rhombohedral ScY3O6 (No. 146), +1.6% uniaxial strain along [0001] / HSE / V/N: 13.8 Å3/atom
orthorhombic PtCu5TaTi (No. 25) / PET-OMat-S (machine-learned potential) / V/N: 13.9 Å3/atom